DFT results

SrAgIn2Sn (I4mm) was studied in PBEsol, where its density of states within about 0.4 eV of the Fermi level equals 0.258 states/eV per atom.